With PBEsol on r2SCAN+rVV10 geometries, we obtain for the Ruddlesden–Popper (RP) compound Sr₂TiO₄ ((001) film at 0% biaxial strain, space group I4/mmm, the ideal Ruddlesden-Popper cell's axes a ≤ b) (remark: this method missed its lab check) an ion-clamped dielectric constant in the a direction of 5.14, an ε∞ (E ∥ b) of 5.14 and an ε^∞_cc of 4.82.
Calculations on perovskite BaTiO3 with 1 Ti vacancy and 2 O vacancies in 8 formula units (lowest arrangement found, stress-free, space group Cm, pseudocubic axes a ≤ b ≤ c) with DFT (LDA) (remark: the same calculation in PBEsol on the r2SCAN+rVV10 structure missed its lab check) yield an ion-clamped dielectric constant in the a direction of 5.64, an ε∞ (E ∥ b) of 5.64 and an ε^∞_cc of 5.48.
Calculations on anatase TiO2 with 1 Zn for Ti and 1 interstitial Zn in 8 formula units (lowest arrangement found, stress-free, space group P1, the ideal anatase cell's axes a ≤ b) with DFT (LDA) (remark: the same calculation in PBEsol on the r2SCAN+rVV10 structure missed its lab check) yield an ion-clamped dielectric constant in the a direction of 6.60, an ε∞ (E ∥ b) of 6.32 and an ε^∞_cc of 5.98.
Calculations on a (111) superlattice of rock-salt MgO and BeO (5 and 1 cation planes in turn, stress-free, space group C2/m, pseudocubic axes a ≤ b ≤ c) with DFT (PBEsol) (remark: the same calculation in PBEsol on the r2SCAN+rVV10 structure missed its lab check) yield an ion-clamped dielectric constant in the a direction of 3.15, an ε∞ (E ∥ b) of 3.15 and an ε^∞_cc of 3.15.
Calculations on rutile TiO₂ with 2 Al_Ti and 1 V_O per 8-f.u. cell (lowest arrangement found, (100) film at +2% biaxial strain, space group P1, the ideal rutile cell's axes) with DFT (PBEsol) (remark: the same calculation in PBEsol on the r2SCAN+rVV10 structure missed its lab check) yield an ion-clamped dielectric constant in the a direction of 5.39, an ε∞ (E ∥ b) of 5.61 and an ε^∞_cc of 6.44.
Calculations on anatase-type TiO₂ with Ti-site co-doping by 4 Mg and 8 Ta per 12 formula units (lowest arrangement found, stress-free, space group P-1, the ideal anatase cell's axes a ≤ b) with PBEsol on r2SCAN+rVV10 geometries (remark: this method missed its lab check) yield an ion-clamped dielectric constant in the a direction of 4.39, an ε∞ (E ∥ b) of 4.57 and an ε^∞_cc of 4.17.
With DFT (LDA), we obtain for TiO₂ in the anatase structure with Ti-site substitution of 1 Hf per 8 f.u. (stress-free, space group P-42m, the ideal anatase cell's axes a ≤ b) (remark: the same calculation in PBEsol on the r2SCAN+rVV10 structure missed its lab check) an ion-clamped dielectric constant in the a direction of 6.53, an ε∞ (E ∥ b) of 6.53 and an ε^∞_cc of 5.91.
With DFT (LDA), we obtain for hafnium-alloyed rutile TiO₂ containing 2 Hf in place of Ti per 8 formula units (one quasi-random cell, stress-free, space group P1, the ideal rutile cell's axes a ≤ b) (remark: the same calculation in PBEsol on the r2SCAN+rVV10 structure missed its lab check) an ion-clamped dielectric constant in the a direction of 6.56, an ε∞ (E ∥ b) of 6.56 and an ε^∞_cc of 7.67.
With PBEsol on r2SCAN+rVV10 geometries, we obtain for Hf-doped SrTiO₃ perovskite (1 Hf replacing Ti per 4 f.u.) ((001) film at -3% biaxial strain, space group P4, pseudocubic axes a ≤ b) (remark: this method missed its lab check; for one orientation of the dopants) an ion-clamped dielectric constant in the a direction of 5.68, an ε∞ (E ∥ b) of 5.68 and an ε^∞_cc of 5.31.
With DFT (PBEsol), we obtain for rutile TiO₂ with 1 Ca_Ti and 1 V_O per 12-f.u. cell (lowest arrangement found, stress-free, space group P1, the ideal rutile cell's axes a ≤ b) (remark: the same calculation in PBEsol on the r2SCAN+rVV10 structure missed its lab check; the rutile cell is partly reconstructed; the rutile cell can't hold a distortion that may lower it) an ion-clamped dielectric constant in the a direction of 6.39, an ε∞ (E ∥ b) of 6.36 and an ε^∞_cc of 7.37.
Calculations on scandium-doped TiO₂ anatase with interstitial hydrogen (1 Sc in place of Ti and 1 H_int in 8 formula units) (lowest arrangement found, stress-free, space group Cm, the ideal anatase cell's axes a ≤ b) with DFT (PBEsol) (remark: the same calculation in PBEsol on the r2SCAN+rVV10 structure missed its lab check) yield an ion-clamped dielectric constant in the a direction of 6.47, an ε∞ (E ∥ b) of 6.06 and an ε^∞_cc of 5.82.
Calculations on Sn-doped SrTiO₃ perovskite (5 Sn replacing Ti per 8 f.u.) (one quasi-random cell, stress-free, space group P1, pseudocubic axes a ≤ b ≤ c) with PBEsol on r2SCAN+rVV10 geometries (remark: this method missed its lab check; its symmetry isn't settled) yield an ion-clamped dielectric constant in the a direction of 4.82, an ε∞ (E ∥ b) of 4.82 and an ε^∞_cc of 4.85.